DFT results

## aluminium antimonide, temperature: 300
r2SCAN+rVV10 results
largest principal value of the r2SCAN BTE lattice thermal conductivity tensor at 300 K: 56.25 W m⁻¹ K⁻¹
directionally averaged lattice thermal conductivity κl at 300 K for a monoisotopic composition (Peierls–Boltzmann equation, r2SCAN): 58.64 W m⁻¹ K⁻¹
4-phonon to total scattering rate ratio for heat-carrying modes (phonon BTE, r2SCAN, 300 K): 21.3 %
phonon MFP at 50% of cumulative κL at 300 K from the Boltzmann transport equation with r2SCAN: 324.6 nm
κph,a (300 K, r2SCAN BTE): 56.25 W m⁻¹ K⁻¹
b-axis lattice thermal conductivity at 300 K from the Boltzmann transport equation with r2SCAN: 56.25 W m⁻¹ K⁻¹
expt.: thermal conductivity = 57 W/(m K) (zincblende, 298 K)

## Cd₃GeHgTe₆ (P2₁, No. 4)
DFT-HSE06 results
E_f: -0.37 eV atom⁻¹